{"compound": "α-calcium fluoride", "system": "indium-on-calcium substitution", "method": "r2SCAN with HSE06 band edges", "remark": "such peaks were too low in GaN; this method missed its lab check on levels", "PL band maximum ħω_max for radiative capture of a VBM hole in charge state -1 [eV]": 4.07}
{"compound": "2H-tungsten diselenide", "system": "gallium-on-tungsten substitution", "method": "r2SCAN+rVV10 with HSE06 band edges", "remark": "such peaks were too low in GaN; this method missed its lab check on levels", "vertical emission energy for radiative electron capture by the 0 state [eV]": 0.84}
{"compound": "w-aluminum nitride", "system": "phosphorus-on-nitrogen substitution", "method": "r2SCAN with HSE06 band edges", "remark": "such peaks were too low in GaN", "vertical emission energy for radiative electron capture by the +1 state [eV]": 3.75}
{"compound": "rutile (titania)", "system": "selenium-on-oxygen substitution", "method": "r2SCAN with HSE06 band edges", "remark": "such peaks were too low in GaN", "vertical emission energy for radiative electron capture by the +5 state [eV]": 0.95}
{"compound": "3R-molybdenum disulphide", "system": "interstitial iron atom", "method": "r2SCAN+rVV10 with HSE06 band edges", "remark": "a lower state may be missing; a charge may not be stable; such peaks were too low in GaN", "PL band maximum ħω_max for radiative capture of a VBM hole in charge state 0 [eV]": 0.64}
{"compound": "m-zirconium dioxide", "system": "interstitial copper atom", "method": "r2SCAN with HSE06 band edges", "remark": "a lower state may be missing; such peaks were too low in GaN", "vertical emission energy for radiative electron capture by the +2 state [eV]": 1.60}
{"compound": "rutile magnesium fluoride", "space_group": "P4_2/mnm", "system": "iron-on-magnesium substitution", "method": "r2SCAN with HSE06 band edges", "remark": "such peaks were too low in GaN; this method missed its lab check on levels", "vertical emission energy for radiative electron capture by the +1 state [eV]": 3.38}
{"compound": "alpha-quartz silicon dioxide", "space_group": "P3_221", "system": "bromine-on-oxygen substitution", "method": "r2SCAN with HSE06 band edges", "remark": "a charge may not be stable; such peaks were too low in GaN; this method missed its lab check on levels", "PL band maximum ħω_max for radiative capture of a VBM hole in charge state 0 [eV]": 2.53}
{"compound": "zircon-type ZrSiO4", "system": "arsenic-on-silicon substitution", "method": "r2SCAN with HSE06 band edges", "remark": "such peaks were too low in GaN; this method missed its lab check on levels", "PL band maximum ħω_max for radiative capture of a VBM hole in charge state -1 [eV]": 2.56}
{"compound": "β-Si3N4", "space_group": "P63/m", "system": "Zn on Si's site", "method": "r2SCAN with HSE06 band edges", "remark": "such peaks were too low in GaN", "vertical emission energy for radiative electron capture by the -1 state [eV]": 3.30}
{"compound": "ordered Hf0.5Zr0.5O2", "space_group": "Cmmm", "system": "interstitial tantalum atom", "method": "r2SCAN with HSE06 band edges", "remark": "a lower state may be missing; an unsure finite-size correction; such peaks were too low in GaN", "PL band maximum ħω_max for radiative capture of a VBM hole in charge state +3 [eV]": 2.27}
{"compound": "GeAsSe", "space_group": "Pnna", "system": "hydrogen-on-selenium substitution", "method": "r2SCAN+rVV10 with HSE06 band edges", "remark": "such peaks were too low in GaN; this method missed its lab check on levels", "PL band maximum ħω_max for radiative capture of a VBM hole in charge state -1 [eV]": 1.01}
{"compound": "corundum (aluminum oxide)", "system": "magnesium-on-aluminum substitution", "method": "r2SCAN with HSE06 band edges + a polaron self-interaction correction", "remark": "such peaks were too low in GaN; this method missed its lab check on levels", "vertical emission energy for radiative electron capture by the 0 state [eV]": 5.12}
{"compound": "C", "space_group": "Fd-3m", "system": "interstitial Ni", "method": "r2SCAN with HSE06 band edges", "remark": "a lower state may be missing; such peaks were too low in GaN", "vertical emission energy for radiative electron capture by the +1 state [eV]": 4.07}
{"compound": "Y3Al5O12 garnet", "system": "tungsten-on-yttrium substitution", "method": "r2SCAN with HSE06 band edges", "remark": "such peaks were too low in GaN", "vertical emission energy for radiative electron capture by the +2 state [eV]": 2.10}
{"compound": "cristobalite-like GeSe2", "space_group": "I-42d", "system": "Br on Se's site", "method": "r2SCAN+rVV10 with HSE06 band edges", "remark": "such peaks were too low in GaN; this method missed its lab check on levels", "PL band maximum ħω_max for radiative capture of a VBM hole in charge state -1 [eV]": 0.97}
{"compound": "zinc-blende GaAs", "space_group": "F-43m", "system": "interstitial Zn", "method": "r2SCAN with HSE06 band edges", "remark": "a lower state may be missing; such peaks were too low in GaN", "PL band maximum ħω_max for radiative capture of a VBM hole in charge state +1 [eV]": 0.72}
{"compound": "cubic yttria", "system": "interstitial tantalum atom", "method": "r2SCAN with HSE06 band edges", "remark": "a lower state may be missing; an unsure finite-size correction; such peaks were too low in GaN", "vertical emission energy for radiative electron capture by the +5 state [eV]": 1.91}
{"compound": "alpha-tellurium dioxide", "system": "tungsten-on-tellurium substitution", "method": "r2SCAN with HSE06 band edges", "remark": "such peaks were too low in GaN", "PL band maximum ħω_max for radiative capture of a VBM hole in charge state +1 [eV]": 0.74}
{"compound": "hexagonal boron nitride", "system": "chlorine-on-nitrogen substitution", "method": "r2SCAN+rVV10 with HSE06 band edges", "remark": "a charge may not be stable; such peaks were too low in GaN", "vertical emission energy for radiative electron capture by the +1 state [eV]": 1.80}
{"compound": "t-tellurium", "system": "interstitial molybdenum atom", "method": "r2SCAN+rVV10 with HSE06 band edges", "remark": "an unsure finite-size correction; a lower state may be missing; a charge may not be stable; such peaks were too low in GaN; this method missed its lab check on levels", "vertical emission energy for radiative electron capture by the +2 state [eV]": 0.29}
{"compound": "zinc blende ZnTe", "system": "silicon-on-zinc substitution", "method": "r2SCAN+rVV10 with HSE06 band edges", "remark": "a charge may not be stable; such peaks were too low in GaN", "vertical emission energy for radiative electron capture by the +1 state [eV]": 0.84}
{"compound": "alpha-quartz germania", "space_group": "P3_121", "system": "magnesium-on-germanium substitution", "method": "r2SCAN with HSE06 band edges + a polaron self-interaction correction", "remark": "such peaks were too low in GaN", "vertical emission energy for radiative electron capture by the -1 state [eV]": 0.94}
{"compound": "alpha-AlF3", "space_group": "R-3c", "system": "Mo on Al's site", "method": "r2SCAN with HSE06 band edges", "remark": "such peaks were too low in GaN", "vertical emission energy for radiative electron capture by the +1 state [eV]": 4.49}
{"compound": "B-tantala", "system": "carbon-on-oxygen substitution, Wyckoff position 8f, coordinated by 2 Ta at 1.92 Å on average", "method": "r2SCAN with HSE06 band edges", "remark": "such peaks were too low in GaN", "PL band maximum ħω_max for radiative capture of a VBM hole in charge state +2 [eV]": 1.68}
{"compound": "zinc blende aluminium phosphide", "system": "germanium-on-phosphorus substitution", "method": "r2SCAN with HSE06 band edges", "remark": "such peaks were too low in GaN; this method missed its lab check on levels", "vertical emission energy for radiative electron capture by the 0 state [eV]": 0.99}
{"compound": "3C-silicon carbide", "system": "germanium-on-carbon substitution", "method": "r2SCAN with HSE06 band edges", "remark": "such peaks were too low in GaN", "vertical emission energy for radiative electron capture by the +1 state [eV]": 1.27}
{"compound": "Si2CN4 (silicon carbodiimide nitride)", "space_group": "Aea2", "system": "germanium-on-carbon substitution", "method": "r2SCAN with HSE06 band edges", "remark": "such peaks were too low in GaN", "vertical emission energy for radiative electron capture by the 0 state [eV]": 1.35}
{"compound": "CuAu-I Ga0.5Al0.5As", "system": "lead-on-aluminum substitution, ordered alloy", "method": "r2SCAN with HSE06 band edges", "remark": "such peaks were too low in GaN; this method missed its lab check on levels", "PL band maximum ħω_max for radiative capture of a VBM hole in charge state 0 [eV]": 1.21}
{"compound": "Al7BN8", "space_group": "Cm", "system": "sodium-on-boron substitution, ordered alloy", "method": "r2SCAN with HSE06 band edges + a polaron self-interaction correction", "remark": "such peaks were too low in GaN", "vertical emission energy for radiative electron capture by the -1 state [eV]": 2.67}
{"compound": "cubic boron arsenide", "system": "interstitial iron atom", "method": "r2SCAN with HSE06 band edges", "remark": "a lower state may be missing; such peaks were too low in GaN", "vertical emission energy for radiative electron capture by the +1 state [eV]": 1.31}
{"compound": "HfO2 (hafnia)", "space_group": "Pca2_1", "system": "rhenium-on-hafnium substitution", "method": "r2SCAN with HSE06 band edges", "remark": "such peaks were too low in GaN", "vertical emission energy for radiative electron capture by the +1 state [eV]": 1.63}